{"compound": "Sn2Se3", "space_group": "C2/c", "method": "MGGAC", "electron effective mass [mₑ]": 0.57}
{"compound": "Cs2SnBrCl3I2", "space_group": "Aem2", "method": "PBEsol", "formation energy per atom [eV atom⁻¹]": -1.39}
{"compound": "InAl3N3Sb", "space_group": "P3m1", "method": "SCAN", "remark": "doubtful: it includes the strain energy of another functional's geometry", "formation energy per atom [eV atom⁻¹]": -1.10}
{"compound": "Fe3Ir3Co8", "space_group": "Cmmm", "system": "+1.5% uniaxial strain along [010]", "method": "PBEsol", "longest Ir–X distance (X = first-shell neighbor) [Å]": 2.643, "strain averaged over the two transverse directions [%]": -0.436}